rev-vdW-DF2//r2SCAN+rVV10 run on clean (0001) surface of ruthenium, reaction [C6H5S]* + Ru(tmm)(CO)3 → [C6H5S]Ru(tmm)(CO)2* + CO (Ru(tmm)(CO)3 = tricarbonyl(trimethylenemethane)ruthenium) at a full inhibitor layer of benzenethiol (bound by PhSH → C6H5S* + ½ H2; 1.9 per nm²), 1.57 nm² cell (remark: not checked against measurements; from a constrained structure, not a true saddle) finished: transition-state energy relative to the separated reactants = 0.63 eV, E_TS − E_IS, with the adsorbed state as initial state (IS) = 1.14 eV
HSE06-D3(BJ)//r2SCAN+rVV10 run on OH-terminated amorphous HfO2 (6.7 OH nm⁻²), reaction Hf(NMe2)4 → HfC8H24N4(H)* (in which the surface's O-H bond parts, with what it took from the surface in brackets; Hf(NMe2)4 = tetrakis(dimethylamido)hafnium) at a full inhibitor layer of 1-hexyne (bound by BuCCH + OH* → C6H9* + H2O; 5.0 per nm²), less one molecule per cell,, 1.19 nm² cell (remark: not checked against measurements; from a constrained structure, not a true saddle; one patch of a glass that a learned potential made; the top may be a constrained point on the way into the layer) finished: transition-state energy relative to the separated reactants = -0.42 eV
optB88-vdW//r2SCAN+rVV10 run on clean (111) surface of copper, reaction [C6H6N]* + Si2Cl6 → Cl* + [C6H6N]Si(SiCl3)Cl2 at a full inhibitor layer of aniline (bound by aniline → C6H6N* + ½ H2; 5.4 per nm²), 1.48 nm² cell (remark: not checked against measurements; a higher saddle may lie on the way; a surface atom is drawn up, over an unknown barrier; an inhibitor lifts off the surface, over an unknown barrier; an unconfirmed saddle) finished: transition-state energy relative to the separated reactants = 0.95 eV, E_TS − E_IS, with the adsorbed state as initial state (IS) = 1.46 eV
optB88-vdW//r2SCAN+rVV10 run on TiN(100) (clean surface), reaction Ru(cymene)(chd) → Ru(chd)* + cymene* (Ru(cymene)(chd) = (1,3-cyclohexadiene)(p-cymene)ruthenium) at a full inhibitor layer of bis(dimethylamino)dimethylsilane (bound by SiMe2(NMe2)2 → SiC4H12N* + C2H6N*; 1.1 per nm²), 1.78 nm² cell (remark: not checked against measurements; from a constrained structure, not a true saddle; its electronic state is in doubt) finished: transition-state energy relative to the separated reactants = 4.05 eV, E_TS − E_IS, with the adsorbed state as initial state (IS) = 5.07 eV
optB88-vdW//r2SCAN+rVV10 run on amorphous SiO2 with 4.1 OH per nm², reaction [C2H3O2]* + RuCpEt(CO)2 → [C2H3O2]Ru(C5H5)Et(CO)* + CO (RuCpEt(CO)2 = dicarbonyl(cyclopentadienyl)(ethyl)ruthenium) at a full inhibitor layer of acetic acid (bound by AcOH + OH* → C2H3O2* + H2O; 3.4 per nm²), 1.45 nm² cell (remark: not checked against measurements; an unconfirmed saddle; one patch of a glass that a learned potential made; the slab has a lower form) finished: transition-state energy relative to the separated reactants = 1.46 eV, E_TS − E_IS, with the adsorbed state as initial state (IS) = 2.41 eV
rev-vdW-DF2//r2SCAN+rVV10 run on clean (110) surface of tungsten, reaction [C8H18O3P]* + MoCl5 → Cl* + [C8H18O3P]MoCl4* at a full inhibitor layer of octylphosphonic acid (bound by OctPO3H2 → PC8H18O3* + ½ H2; 5.4 per nm²), less one molecule per cell,, 1.48 nm² cell (remark: not checked against measurements; from a constrained structure, not a true saddle; the reference layer relaxed to a lower form) finished: transition-state energy relative to the separated reactants = -1.28 eV